Within HSE06, the aluminum-niobium pair (Al_Sn–Nb_Sn) in rutile SnO2 [P4_2/mnm] (charge +1, spin 1/2, about Cs symmetry, nucleus: Sn with 6 O at 2.03 to 2.25 Å, 2.25 Å from the atom with the most spin) (remark: the isotropic part lacks core polarization) is found to have an a_iso(¹¹⁹Sn) of 81.6 MHz and an A_dip(¹¹⁹Sn) (A∥ = A_iso + 2A_dip) of 5.62 MHz.